Computed values

SnSi3C4 [P3m1] | HSE06@PBE | calculated band gap 1.96 eV
monoclinic Te$_5$Se [C2, no. 5], (100) surface, 5.9-Å-thick slab | r²SCAN+rVV10 (remark: doubtful: the cell's symmetry or starting geometry may have kept it from a lower structure) | calculated band gap 0.29 eV
tetragonal NbPO$_5$ [P4/nmm, no. 129] | B3LYP | calculated band gap 5.10 eV
zinc-blende ZnTe, (110) surface, 17.5-Å-thick slab | GGA-PBEsol | calculated band gap 1.53 eV; vs experimental value: bulk ZnTe (zincblende, F-43m): band gap 2.28 eV (300 K)
NiSi, film, in (010) orientation,, thickness ~10 Å, Pd replacing the outermost Ni atoms | AM05 | calculated band gap 0.00 eV
AgCuSn [I4/mmm], (001) surface, 18.9 Å film | GGA-PBEsol | calculated band gap 0.00 eV
GaAlAsSb [R3m], (11-20) surface, 6.2 Å film | DFT-LDA | calculated band gap 0.00 eV
monoclinic SeS$_2$ [C2, no. 5] | HSE06@PBE | calculated band gap 2.13 eV
PbCa2F6 [P-3m1], (10-10) surface, 6.8 Å film | PBE0@PBE | calculated band gap 6.80 eV
rhombohedral InGaZnO$_4$ [R3m, no. 160] | vdW-DF-cx | calculated band gap 1.19 eV; vs experimental value: InGaZnO4 (R-3m): band gap 3.5 eV (single crystal)
NaBiZr2O6 [C2/m] | revPBE | calculated band gap 3.40 eV
orthorhombic BaBr2 [Pnma] | PBE0@PBE | calculated band gap 6.21 eV